Simulation summary

Calculations on N on Si's site with added H near the interface of nitrided SiO2 on 4H-SiC(11-20) (2.3 Å on the 4H-SiC side of interface 1) with HSE06 (remark: one site in one model) yield a net spin moment of the cell at charge -2 of 0.00 Bohr magnetons. Calculations on an O dangling bond (backed by one Si) with added OH near the interface of SiO2 on Si0.75Ge0.25(001) strained to Si (in the amorphous SiO$_2$, 5.4 Å away from interface 1) with HSE06 (remark: one site in one model) yield a net spin moment of the cell at charge 0 of 0.00 Bohr magnetons. Calculations on Mn_Zr point defect in suspended monolayer 1T-ZrSe$_2$ with HSE06 (remark: such sites, shapes and spins missed their lab check) yield a net spin magnetic moment (q = +2) of 3 Bohr magnetons, a d(Mn–Se) to the nearest neighbour at q = +2 of 2.50 Å and a Bader charge of the Mn atom in charge state +2 of 1.16 e. Calculations on one bromine atom on suspended monolayer 1H-MoS$_2$ with a single top-side sulfur vacancy (site it lands in, approaching from the top) with RPBE-D3(0) on r2SCAN+rVV10 geometries yield a total magnetic moment of 1 Bohr magnetons. Calculations on an O vacancy with added 2 H near the interface of SiO2 on Si(001) (model 3) (distance from interface 1 into the Si: 0.3 Å) with HSE06 (remark: one site in one model) yield a net spin moment of the cell at charge +2 of 0.00 Bohr magnetons. With HSE06, we obtain for Sn on Ga's site with added H near the interface of amorphous Al2O3 on β-Ga2O3(-201) (2.3 Å into the β-Ga2O3 from interface 1) (remark: one site in one model; its depth differs with its charge) a net spin moment of the cell at charge +2 of 0.00 Bohr magnetons. With HSE06, we obtain for interstitial H near the interface of amorphous La2O3 on amorphous SiO2 (5.5 Å into the amorphous La2O3 from interface 1, bonded to 1 La + 1 O at charge +2, bonded to 4 La at charge -1) (remark: one site in one model) a net spin moment of the cell at charge +2 of 1 Bohr magnetons, a shortest bond length of the H atom, to O, charge state +2 of 0.996 Å, an intrinsic atomic orbital (IAO) partial charge of H in charge state +2 of 0.34 e and a largest atomic Hirshfeld spin population, on O, charge state +2 of 0.48 Bohr magnetons. With HSE06, we obtain for a Si dangling bond (backed by three Si, a centre of the Pb family) with P in place of the Si near the interface of Si$_2$N$_2$O on (001)-oriented Si (distance from interface 1 into the Si: 0.9 Å) (remark: one site in one model) a net spin moment of the cell at charge 0 of 0.00 Bohr magnetons, a shortest bond length of the P atom, to Si, charge state 0 of 2.289 Å and an intrinsic atomic orbital (IAO) partial charge of P in charge state 0 of -0.28 e. Calculations on one H2 molecule on free-standing graphene with a four-atom hole (one C and its three neighbours) (in its physisorption well) with rev-vdW-DF2 on r2SCAN+rVV10 geometries yield a total magnetic moment of 0.00 Bohr magnetons. With HSE06-D3(BJ) on r2SCAN+rVV10 geometries, we obtain for Cl/graphene (one Cl atom, pristine free-standing sheet) (in the landing configuration) (remark: the spin state depends on the k-mesh) a total magnetic moment of 0.94 Bohr magnetons. With HSE06, we obtain for an O vacancy with 2 of its neighboring O swapped for 2 N, near the a-SiO$_2$/a-InGaZnO$_4$ interface (in the amorphous SiO$_2$, 1.6 Å away from interface 1) (remark: one site in one model) a net spin moment of the cell at charge +1 of 1 Bohr magnetons and a largest atomic Hirshfeld spin population, on N, charge state +1 of 0.69 Bohr magnetons. Calculations on interstitial H near SiO$_2$-covered polar faces of Al$_{0.25}$Ga$_{0.75}$N (interface 2: amorphous SiO$_2$ on the (000$\bar{1}$) N-terminated face of Al$_{0.25}$Ga$_{0.75}$N, site 2.4 Å into the SiO$_2$, bonded to 1 O at q = +1, to 1 Ga at q = -1) with HSE06 (remark: one site in one model; its depth differs with its charge) yield a net spin moment of the cell at charge -1 of 0.00 Bohr magnetons, a shortest bond length of the H atom, to Ga, charge state -1 of 1.535 Å and an intrinsic atomic orbital (IAO) partial charge of H in charge state -1 of -0.16 e. With HSE06, we obtain for an N vacancy plus Cl close to the interface between Si$_3$N$_4$ and a polar face of Al$_{0.25}$Ga$_{0.75}$N (1.2 Å into amorphous Si$_3$N$_4$ from interface 1 (metal-polar Al$_{0.25}$Ga$_{0.75}$N(0001)/Si$_3$N$_4$)) (remark: one site in one model) a net spin moment of the cell at charge +2 of 0.00 Bohr magnetons, a shortest bond length of the Cl atom, to Si, charge state +2 of 2.261 Å and an intrinsic atomic orbital (IAO) partial charge of Cl in charge state +2 of -0.04 e. Calculations on Ge substituting for the Ga of a Ga dangling bond with three N back-bonds near the interface of Si$_3$N$_4$ on the polar faces of GaN (0.6 Å from the Si$_3$N$_4$/Ga-face GaN(0001) interface (interface 1), on the GaN side) with HSE06 (remark: one site in one model) yield a net spin moment of the cell at charge 0 of 0.00 Bohr magnetons, a shortest bond length of the Ge atom, to N, charge state 0 of 2.012 Å and an intrinsic atomic orbital (IAO) partial charge of Ge in charge state 0 of 0.59 e. Calculations on a Si vacancy near the interface of Si4O5N2 on Si(001) (3.4 Å into the Si from interface 1, at a site bonded to 4 Si) with HSE06 (remark: one site in one model) yield a net spin moment of the cell at charge +2 of 0.00 Bohr magnetons and a d(Si–Si), shortest across the vacancy in the +2 charge state of 2.94 Å. With HSE06, we obtain for substitutional Si on the C site near the Al$_2$O$_3$/4H-SiC(0001) interface (3.2 Å from interface 2 toward the 4H-SiC bulk, C face (000$\bar{1}$) of 4H-SiC in contact with Al$_2$O$_3$, Si-coordinated site, CN = 4) (remark: one site in one model) a net spin moment of the cell at charge 0 of 0.00 Bohr magnetons, a distance from the Si atom to its nearest bonded neighbour, Si, charge state 0 of 2.165 Å and an intrinsic atomic orbital (IAO) partial charge of Si in charge state 0 of -0.26 e. With HSE06, we obtain for interstitial O near the interface of Al2O3 on cation-terminated In0.5Ga0.5As(001) (3.0 Å into the In0.5Ga0.5As from interface 2, the lower cation-terminated (001) face of In0.5Ga0.5As against Al2O3, bonded to 1 As + 1 Ga at charge 0, bonded to 2 Al + 1 Ga at charge -2) (remark: one site in one model) a net spin moment of the cell at charge 0 of 0.00 Bohr magnetons, a shortest bond length of the O atom, to As, charge state 0 of 1.756 Å and an intrinsic atomic orbital (IAO) partial charge of O in charge state 0 of -0.82 e. Calculations on H_i near the o-HfO$_2$(100)/a-SiO$_2$ interface (depth of 6.4 Å in amorphous SiO$_2$ from interface 1, 1 O neighbor(s) in charge state +1, 1 Si neighbor(s) in charge state -1) with HSE06 (remark: one site in one model) yield a net spin moment of the cell at charge +1 of 0.00 Bohr magnetons, a shortest bond length of the H atom, to O, charge state +1 of 0.975 Å and an intrinsic atomic orbital (IAO) partial charge of H in charge state +1 of 0.45 e. With HSE06, we obtain for an O vacancy with added S near the interface of amorphous Al2O3 on amorphous SiO2 (0.6 Å into the amorphous Al2O3 from interface 1) (remark: one site in one model) a net spin moment of the cell at charge +1 of 1 Bohr magnetons, a shortest bond length of the S atom, to Si, charge state +1 of 2.121 Å, an intrinsic atomic orbital (IAO) partial charge of S in charge state +1 of -0.02 e and a largest atomic Hirshfeld spin population, on S, charge state +1 of 0.67 Bohr magnetons. Calculations on In on Hf's site near the interface of amorphous HfO2 on amorphous InGaZn4O7 (1.1 Å into the amorphous HfO2 from interface 2, at a site bonded to 6 O) with HSE06 (remark: one site in one model) yield a net spin moment of the cell at charge +1 of 0.00 Bohr magnetons, a shortest bond length of the In atom, to O, charge state +1 of 2.025 Å and an intrinsic atomic orbital (IAO) partial charge of In in charge state +1 of 1.11 e. Calculations on interstitial hydrogen near the GeO$_2$/Ge(001) heterointerface (depth of 1.9 Å in amorphous GeO$_2$ from interface 2, 1 O neighbor(s) in charge state +1, 1 Ge neighbor(s) in charge state -1) with HSE06 (remark: one site in one model; its rebonding leaves an atom further out short of a bond) yield a net spin moment of the cell at charge -1 of 0.00 Bohr magnetons, a shortest bond length of the H atom, to Ge, charge state -1 of 1.514 Å and an intrinsic atomic orbital (IAO) partial charge of H in charge state -1 of -0.08 e. With HSE06, we obtain for Mo on Al's site near the interface of amorphous Al2O3 on amorphous InGa3Zn2O8 (0.0 Å into the amorphous InGa3Zn2O8 from interface 1, at a site bonded to 5 O) (remark: one site in one model) a net spin moment of the cell at charge +2 of 1 Bohr magnetons, a shortest bond length of the Mo atom, to O, charge state +2 of 1.800 Å, an intrinsic atomic orbital (IAO) partial charge of Mo in charge state +2 of 1.81 e and a largest atomic Hirshfeld spin population, on Mo, charge state +2 of 0.79 Bohr magnetons. With HSE06, we obtain for interstitial O near the interface of HfO2 on Si(001) (0.9 Å into the Si from interface 2, the lower (001) face of Si against HfO2, bonded to 2 Si at charge 0, bonded to 2 Si at charge -2) (remark: one site in one model; the defect moves or rebonds away from this site) a net spin moment of the cell at charge -2 of 0.00 Bohr magnetons, a shortest bond length of the O atom, to Si, charge state -2 of 1.615 Å and an intrinsic atomic orbital (IAO) partial charge of O in charge state -2 of -0.92 e. Calculations on Ga vacancy near the pseudomorphic Al$_{0.5}$Ga$_{0.5}$N/GaN(0001) interface (GaN (0001) Ga-face against Al$_{0.5}$Ga$_{0.5}$N, interface 1, 1.0 Å into GaN, site bonded to 4 N) with HSE06 (remark: one site in one model; a broken-symmetry spin state) yield a net spin moment of the cell at charge +1 of 0.00 Bohr magnetons, a d(N–N), shortest across the vacancy in the +1 charge state of 3.58 Å and a largest atomic Hirshfeld spin population, on N, charge state +1 of 0.76 Bohr magnetons.